DFT results

O2* dissociation to 2 O* on Cp/Ru(0001) at 1.9 Cp/nm², slab cell with a surface area of 1.59 nm²; rev-vdW-DF2 (remark: the saddle is mainly another motion than the bond's breaking); O···O distance in the TS, breaking bond 1.45 Å; magnitude of the imaginary frequency at the transition state in the rigid-slab approximation 81 cm⁻¹; q_Bader(ads) at the TS -0.91 e; E_ZPE(TS) − E_ZPE(IS) -0.01 eV
O2_ads → 2 O_ads on Rh(111) (preadsorbed acac, 1.3 nm⁻²), 1.57 nm² cell, acac: acetylacetonate; rev-vdW-DF2; O···O distance in the TS, breaking bond 1.67 Å; magnitude of the imaginary frequency at the transition state in the rigid-slab approximation 398 cm⁻¹; q_Bader(ads) at the TS -0.93 e; E_ZPE(TS) − E_ZPE(IS) -0.03 eV
bond scission of adsorbed OOH that gives OH* and O* on tungsten (110); rev-vdW-DF2 (remark: the saddle is mainly another motion than the bond's breaking); O···O distance in the TS, breaking bond 1.47 Å; magnitude of the imaginary frequency at the transition state in the rigid-slab approximation 31 cm⁻¹; q_Bader(ads) at the TS -0.60 e; E_ZPE(TS) − E_ZPE(IS) 0.00 eV
elementary step H2O2* → 2OH* on the Ni(111) surface; rev-vdW-DF2 (remark: the saddle is mainly another motion than the bond's breaking); O···O distance in the TS, breaking bond 1.54 Å; magnitude of the imaginary frequency at the transition state in the rigid-slab approximation 105 cm⁻¹; q_Bader(ads) at the TS -0.06 e; E_ZPE(TS) − E_ZPE(IS) -0.02 eV
splitting of adsorbed O2 into 2 adsorbed oxygen atoms on the iridium (111) surface carrying 2.9 PF3 species per square nanometer, slab cell with a surface area of 1.03 nm²; rev-vdW-DF2; O···O distance in the TS, breaking bond 1.70 Å; magnitude of the imaginary frequency at the transition state in the rigid-slab approximation 383 cm⁻¹; q_Bader(ads) at the TS -0.88 e; E_ZPE(TS) − E_ZPE(IS) -0.03 eV
O2(ads) → 2 O(ads) on mixed-terminated (Al/Ir) IrAl(110); rev-vdW-DF2 (remark: it probably has a faster way to split; the saddle is mainly another motion than the bond's breaking); O···O distance in the TS, breaking bond 1.49 Å; magnitude of the imaginary frequency at the transition state in the rigid-slab approximation 58 cm⁻¹; q_Bader(ads) at the TS -1.23 e; E_ZPE(TS) − E_ZPE(IS) -0.01 eV